DFT results

* RuAl5 [I4/mcm], neutral Al interstitial, 24-atom cell, Ru-rich: GGA-PBEsol E_f 1.4 eV
* Ba3Ga2 [P4/mbm], H_i^0, 40-atom simulation cell, Ba-rich chemical potentials: r²SCAN E_f -0.9 eV
* Mg2Cd2SeTe3 [C2], neutral Te vacancy (site 1 of 3), 32-atom cell, from the pure elements: r²SCAN+D4 (remark: doubtful: it includes the strain energy of another functional's geometry) E_f 3.4 eV
* KAgC2 [P4/mmm], Ag_K^0, relative to the pure elements, supercell of 32 atoms: r²SCAN E_f 3.0 eV
* SrTaIr [P4/nmm], V_Ta^0, relative to the pure elements, supercell of 24 atoms: OFR2 (remark: doubtful: it includes the strain energy of another functional's geometry) E_f 2.6 eV
* Rb2KNbO4 [No. 121], neutral Rb-on-K antisite, 32-atom simulation cell, with respect to the elemental phases: MACE-MPA-0+D3(BJ) (machine-learned potential) E_f 0.0 eV
* Sr2TiGaO6 [Fm-3m], V_Sr^0, relative to the pure elements, supercell of 30 atoms: MACE-MPA-0 (machine-learned potential) E_f 8.3 eV
* MnFe2PtNi12 [I4/mmm], Pt_Fe^0, relative to the pure elements, supercell of 32 atoms: GGA-PBEsol E_f 0.2 eV
* Hf7TiC6N2 [Cm], C_N^0 (site 2 of 2), relative to the pure elements, supercell of 32 atoms: HSE (remark: doubtful: it includes the strain energy of another functional's geometry) E_f 1.7 eV
* PtSnTa2Se8 [P3m1], V_Ta^0 (site 2 of 2), relative to the pure elements, supercell of 36 atoms: rev-vdW-DF2 E_f 2.7 eV
* Sr2Au4GaAl3 [P-4m2], neutral Sr vacancy, 30-atom cell, from the pure elements: GGA-PBEsol E_f 3.4 eV
* In2Sn3S7 [P21/m], V_Sn^0 (site 2 of 3), relative to the pure elements, supercell of 48 atoms: MS1 (remark: doubtful: it includes the strain energy of another functional's geometry) E_f 1.1 eV
* Au4AgCu2 [Pbam], neutral Cu-on-Au antisite (11-fold site), 28-atom cell, from the pure elements: HSE (remark: doubtful: it includes the strain energy of another functional's geometry) E_f 0.2 eV
* SrRuIrO6 [P312], F_i^0, relative to the pure elements, supercell of 27 atoms: SevenNet-l3i5 (machine-learned potential) E_f -1.1 eV
* Y2ScInN4 [Pmm2], V_Y^0 (site 2 of 2), relative to the pure elements, supercell of 32 atoms: LDA (remark: doubtful: it includes the strain energy of another functional's geometry) E_f 9.2 eV
* Ti3Nb3Al10 [Cmmm], V_Ti^0 (next to 8 Al and 4 Ti), relative to the pure elements, supercell of 32 atoms: r²SCAN E_f 1.9 eV
* In2AlPAs2 [P1], As_i^0, relative to the pure elements, supercell of 24 atoms: GGA-PBEsol E_f 2.8 eV
* SrPdAg4 [F-43m], V_Ag^0, relative to the pure elements, supercell of 24 atoms: r²SCAN E_f 0.6 eV
* Hf3Pd12Ag [P4/mmm], Ag_Hf^0 (site 1 of 2), relative to the pure elements, supercell of 32 atoms: r²SCAN E_f 3.7 eV
* TiAl5 [Cmmm], H_i^0, 36-atom simulation cell, Al-rich chemical potentials: GGA-PBEsol E_f 0.3 eV
* TiMo3Te8 [Pmm2], F_i^0, relative to the pure elements, supercell of 24 atoms: HSE (remark: doubtful: it includes the strain energy of another functional's geometry) E_f -2.0 eV
* Cd2SnZn2Te5 [Cm], V_Te^0 (next to 2 Zn), relative to the pure elements, supercell of 30 atoms: GGA-PBEsol E_f 0.8 eV
* Al2B4PAs5 [Cm], V_As^0 (site 4 of 5), relative to the pure elements, supercell of 36 atoms: HSE (remark: doubtful: it includes the strain energy of another functional's geometry) E_f 2.9 eV
* Ca2Pt4AuSn3 [P-4m2], Ca_Sn^0 (5-fold site), relative to the pure elements, supercell of 30 atoms: MS-B86bl (remark: doubtful: it includes the strain energy of another functional's geometry) E_f 1.0 eV